Simulation summary

* Au3In4Sn2 [#164], Zn dopant on a Sn site, 1 in every 8 substituted: r2SCAN lattice parameter a 4.692 Å, lattice parameter c 11.27 Å, ⟨dNN⟩ (dopant site, 4-fold coordination) 2.773 Å, ΔV/V (per-atom volumes) -1.416 %
* Sn2GeSi3N8 [#160], Bi dopant on a Sn site (4-fold site), 1 in every 4 substituted: r2SCAN lattice parameter a 5.821 Å, lattice parameter c 14.87 Å, ⟨dNN⟩ (dopant site, 4-fold coordination) 2.144 Å, ΔV/V (per-atom volumes) 2.584 %
* InAl3As4 [P-4m2]: r2SCAN lattice parameter a 4.087 Å, lattice parameter c 23.16 Å
* WAl12 [Im-3], Cu substituting for Al, 1 in 48: r2SCAN lattice parameter a 7.528 Å, ⟨dNN⟩ (dopant site, 11-fold coordination) 2.762 Å, ΔV/V (per-atom volumes) -0.449 %
* Ag2HgBr2I2 [#5], Cu dopant on an Ag site (site 1 of 2), 1 in every 10 substituted: r2SCAN lattice parameter a 8.741 Å, b lattice parameter 12.30 Å, lattice parameter c 6.274 Å, ⟨dNN⟩ (dopant site, 4-fold coordination) 2.533 Å, ΔV/V (per-atom volumes) -1.281 %
* 1T-PdSe2 [P-3m1]: r²SCAN+D3(BJ) lattice parameter a 3.748 Å, lattice parameter c 4.868 Å, density ρ 7.411 g/cm^3, mean distance to the closest neighbouring atom 2.521 Å, mean Se–neighbor distance (3 nearest neighbors) 2.521 Å [expt.: PdSe2 (distorted pyrite-type orthorhombic, Pbca): density = 6.77 g/cm³]
* β-ytterbium disilicate, N dopant on an O site (site 1 of 3), 14.3% N doping: r2SCAN lattice parameter a 6.873 Å, b lattice parameter 8.810 Å, lattice parameter c 4.794 Å, ⟨dNN⟩ (dopant site, 2-fold coordination) 1.687 Å, ΔV/V (per-atom volumes) 1.105 %
* Ti3VCN3 [#160]: r2SCAN lattice parameter a 2.981 Å, lattice parameter c 29.24 Å
* BiIn2SbTe6 [#8]: rVV10 lattice parameter a 7.647 Å, b lattice parameter 4.406 Å, lattice parameter c 20.24 Å
* CoTl2GeO6 [#146], Pb dopant on a Ge site, 1 in every 4 substituted: r2SCAN lattice parameter a 5.451 Å, lattice parameter c 13.83 Å, ⟨dNN⟩ (dopant site, 6-fold coordination) 2.171 Å, ΔV/V (per-atom volumes) 4.247 %
* NbV4Fe5 [#123], Ru dopant on a Fe site (14-fold site), 1 in every 20 substituted: r2SCAN (remark: doubtful) lattice parameter a 2.944 Å, lattice parameter c 15.07 Å, ⟨dNN⟩ (dopant site, 14-fold coordination) 2.727 Å, ΔV/V (per-atom volumes) -0.057 %
* MgZnSi2P4 [#82], As dopant on a P site, 1 in every 16 substituted: r2SCAN lattice parameter a 5.542 Å, lattice parameter c 10.45 Å, ⟨dNN⟩ (dopant site, 4-fold coordination) 2.423 Å, ΔV/V (per-atom volumes) 0.739 %
* ZrSn3S4Se4 [C2/m], Br substituting for S (next to 2 Sn and 1 Zr), 1 in 8: r2SCAN lattice parameter a 13.04 Å, b lattice parameter 7.581 Å, lattice parameter c 7.725 Å, ⟨dNN⟩ (dopant site, 3-fold coordination) 2.894 Å, ΔV/V (per-atom volumes) 1.897 %
* Al8P6AsSb [#38], Ge dopant on an As site, 1 in every 4 substituted: r2SCAN lattice parameter a 7.839 Å, b lattice parameter 7.925 Å, lattice parameter c 11.24 Å, ⟨dNN⟩ (dopant site, 4-fold coordination) 2.427 Å, ΔV/V (per-atom volumes) 0.070 %
* BaGa4O7 [#31], Ge dopant on a Ga site (site 2 of 2), 1 in every 16 substituted: r2SCAN lattice parameter a 13.16 Å, b lattice parameter 5.263 Å, lattice parameter c 5.005 Å, ⟨dNN⟩ (dopant site, 4-fold coordination) 1.783 Å, ΔV/V (per-atom volumes) 1.298 %
* Nb2Ni2GeSi [#99]: r2SCAN lattice parameter a 3.586 Å, lattice parameter c 6.472 Å
* Cd6SSe4Te [#1], In dopant on a Cd site (next to 1 S, 2 Se and 1 Te), 1 in every 18 substituted: r2SCAN lattice parameter a 6.176 Å, b lattice parameter 7.567 Å, lattice parameter c 8.742 Å, ⟨dNN⟩ (dopant site, 4-fold coordination) 2.686 Å, ΔV/V (per-atom volumes) 1.028 %
* Y4PtAl3 [Pmm2]: r2SCAN lattice parameter a 3.883 Å, b lattice parameter 4.411 Å, lattice parameter c 11.29 Å
* Ti3Ru2Sn3 [#189]: r2SCAN lattice parameter a 7.289 Å, lattice parameter c 3.084 Å
* Fe2Ni9As [P4/mmm]: PBEsol lattice parameter a 3.504 Å, lattice parameter c 10.54 Å
* Y2NiN2 [#139], Co dopant on a Ni site, 1 in every 5 substituted: r2SCAN lattice parameter a 3.453 Å, lattice parameter c 12.00 Å, ⟨dNN⟩ (dopant site, 2-fold coordination) 1.815 Å, ΔV/V (per-atom volumes) 0.296 %
* CdHg2ZnS4 [#121], Sb dopant on a S site, 1 in every 16 substituted: r2SCAN lattice parameter a 5.782 Å, lattice parameter c 11.75 Å, ⟨dNN⟩ (dopant site, 4-fold coordination) 2.681 Å, ΔV/V (per-atom volumes) 2.000 %
* Ni6CuIn5 [#187]: r2SCAN lattice parameter a 5.163 Å, lattice parameter c 8.498 Å
* SrRu2GeAs [#107]: r2SCAN lattice parameter a 4.252 Å, lattice parameter c 10.63 Å
* molybdenum phosphide [#156], Br dopant on a P site, 1 in every 18 substituted: r2SCAN lattice parameter a 3.249 Å, lattice parameter c 3.191 Å, ⟨dNN⟩ (dopant site, 6-fold coordination) 2.541 Å, ΔV/V (per-atom volumes) 1.142 %
* GeSb4Se7 [#164]: r²SCAN+rVV10 lattice parameter a 4.016 Å, lattice parameter c 22.55 Å
* CaRh2Ge2 [#139], Zr dopant on a Ca site, 1 in every 5 substituted: r2SCAN lattice parameter a 4.115 Å, lattice parameter c 10.32 Å, ⟨dNN⟩ (dopant site, 16-fold coordination) 3.224 Å, ΔV/V (per-atom volumes) -2.088 %
* Pd5AgZn4 [#123]: r2SCAN lattice parameter a 2.913 Å, lattice parameter c 16.89 Å, density ρ 10.44 g/cm^3, mean distance to the closest neighbouring atom 2.631 Å, shortest interatomic distance d_min 2.578 Å
* Y5Ni2Bi [#69]: r2SCAN lattice parameter a 10.92 Å, b lattice parameter 10.92 Å, lattice parameter c 13.44 Å
* AcPtI, free-standing 2D crystal: r2SCAN lattice parameter a 4.555 Å, thickness t measured between outermost atomic centres 8.448 Å
* Hf4Mn [#87]: r2SCAN lattice parameter a 7.805 Å, lattice parameter c 3.231 Å, density ρ 12.97 g/cm^3, mean distance to the closest neighbouring atom 2.716 Å, shortest interatomic distance d_min 2.716 Å
* Be5Zn5S8Te2 [#8], Au dopant on a Zn site (site 3 of 5), 1 in every 10 substituted: r2SCAN lattice parameter a 27.29 Å, b lattice parameter 3.639 Å, lattice parameter c 7.544 Å, ⟨dNN⟩ (dopant site, 4-fold coordination) 2.451 Å, ΔV/V (per-atom volumes) 0.329 %